Q: What does r2SCAN+rVV10//rev-vdW-DF2 give for cyclo[CCCH2CH2CCCH2CH]* on Ru(0001) (remark: the same calculation in rev-vdW-DF2 missed its lab check)?
A: The reaction energy of formation from gaseous CH4 and gaseous H2 is 7.96 eV.